Computed values

1. wurtzite gallium nitride, In–B defect pair (InGa–BGa), charge +1, spin 1/2, about C1 symmetry, nucleus: Ga with 4 N at 1.93 to 1.95 Å, 1.93 Å from the atom with the most spin, the lower in isotropic coupling's size of 2 such: DD-PBE0 on HSE06 geometries C_Q(⁶⁹Ga) 12.5 MHz, spin-up minus spin-down electron count in the atom's Voronoi cell -0.004 electrons